First-principles data

the reaction Hf(HN(CH3)2)(N(CH3)2)(NH)* → Hf(N(CH3)2)(NH)* + HN(CH3)2* on Hf/N-terminated HfN(100)
functional: harmonic transition-state theory on RPBE//rev-vdW-DF2
remark: the program warned about an electronic state
log10 of the forward rate constant in s⁻¹ (200 °C): 5.4
log10 of the forward rate constant in s⁻¹ (300 °C): 6.8
log10 of the forward rate constant in s⁻¹ (400 °C): 7.8
log10 of the backward rate constant in s⁻¹ (300 °C, per site at unit coverages): 8.5

amorphous oxide of In and Ga in the atomic ratio 3:1, O atom (bonded to 3 In; 3.32 Å from the defect) at an O vacancy holding one H (charge +1; as H on metal; the missing O was bonded to 3 In and 1 Ga; nearest metals Ga at 1.7 Å, In at 2.2 Å, In at 2.5 Å, Ga at 3.3 Å and In at 3.4 Å)
functional: DFT (r2SCAN)
remark: not checked against measurements; a learned potential made the glass; without the cell's charged background, about 0.2 eV higher per unit of positive charge; with the core hole its sign may differ
initial-state O 1s binding-energy shift (relative to its element's mean in the defect-free film): 0.24 eV
initial-state O 1s binding-energy shift (relative to the same atom without the defect): 0.13 eV

TMA adsorbed on Ge(100)-(2×1) with one H on each dimer atom, coverage 0.78 per nm², intact
functional: r²SCAN+rVV10
remark: not checked against measurements; counts from the monomer, though the vapour can be largely dimers
adsorption energy (negative if bound): -0.58 eV

rutile SnO2, Fe substitutional on Sn (Fe_Sn), charge +1, spin 3/2, about D2h symmetry, nucleus: Sn with 6 O at 2.06 to 2.08 Å, 5.74 Å from the atom with the most spin, mean of 8 alike
functional: hybrid DFT (HSE06)
remark: the ground state is unsure; the isotropic part lacks core polarization
isotropic ¹¹⁹Sn hyperfine coupling a: -3.15 MHz
axial ¹¹⁹Sn hyperfine coupling b (A∥ = a + 2b): -0.12 MHz